Computed values

Formula  Case  Functional  Remark  Result
protolytic elimination of HCl from WCl5 + CH3CH2OH to form W(CH3CH2O)Cl4 in the gas phase  -  transition-state theory with Eckart tunneling on PW6B95-D3(BJ)//ωB97X-D3(BJ)  the same calculation in ωB97M-V missed its lab check on rates; overstated, as the saddle lies below the reactants; strong spin-orbit coupling is left out  log10 of the rate constant in cm³ molecule⁻¹ s⁻¹ (100 °C, high-pressure limit) -13.5; log10 of the rate constant in cm³ molecule⁻¹ s⁻¹ (200 °C, high-pressure limit) -13.7; log10 of the rate constant in cm³ molecule⁻¹ s⁻¹ (300 °C, high-pressure limit) -13.8; log10 of the rate constant in cm³ molecule⁻¹ s⁻¹ (400 °C, high-pressure limit) -13.8
SiMe3(NMe2) adsorbed on bare 4H-SiC(11-20)  coverage 0.93 per nm², reacted: split into SiC4H12N (on C and Si) and CH3 (on Si), 1 Si-C bond opened  r2SCAN+rVV10  this method missed its lab check; other products may be lower  reactive adsorption energy from the gas (negative if exothermic) -4.23 eV